{"compound": "BiNiF6", "space_group": "R-3", "system": "Cd substituting for Ni, 1 in 4", "method": "MS0", "density of states within about 0.4 eV of the Fermi level [states/eV per atom]": 0.117}
{"compound": "SnSiGe2", "space_group": "P3m1", "system": "substitutional antimony impurity at the tin site (SbSn) (site 1 of 4), 1/12 substitution", "method": "DFT (LDA)", "remark": "doubtful: it includes the strain energy of another functional's geometry", "substitution energy [eV]": 0.67}
{"compound": "Mg2CdZnSe4", "space_group": "I-42m", "system": "(100) surface, 11.8 Å film", "method": "WC", "calculated smallest direct gap [eV]": 0.779}
{"compound": "(0001) Bi2Se3 surface", "space_group": "R-3c", "system": "6.5 Å thick layer", "method": "DFT-HSE06", "calculated band gap [eV]": 1.49, "measured": "bulk Bi2Se3 (tetradymite, R-3m): band gap 0.27 eV (298 K)"}